Calculated properties

* Mn2CrI6 in C2/m: r²SCAN+rVV10 minimum first-shell coordination distance d_min of Mn 2.888 Å, maximum distance from Mn to its first-shell neighbors 2.932 Å
* Cu2MnTeO6 in R3: PBEsol (remark: doubtful: the result may have an error that comes from the set-up or the analysis) minimum first-shell coordination distance d_min of Mn 1.898 Å
* Zr8MnNi in C2/m: r²SCAN minimum first-shell coordination distance d_min of Mn 2.678 Å, maximum distance from Mn to its first-shell neighbors 2.835 Å
* MnTaSe3 in P21/m: rVV10 minimum first-shell coordination distance d_min of Mn 2.469 Å, maximum distance from Mn to its first-shell neighbors 3.046 Å
* C4MnNS5 in C2/c: rVV10 minimum first-shell coordination distance d_min of Mn 1.704 Å, maximum distance from Mn to its first-shell neighbors 1.845 Å
* VMnSe3 in P21/m: r²SCAN+rVV10 minimum first-shell coordination distance d_min of Mn 2.462 Å, maximum distance from Mn to its first-shell neighbors 2.588 Å
* Ni2In-type MnFeGe in P63/mmc, +3% uniaxial strain along [1-100]: r²SCAN (remark: doubtful: the cells may differ in a second way, such as a distortion that only some of them made, so their differences needn't come from the stated change) minimum first-shell coordination distance d_min of Mn 2.603 Å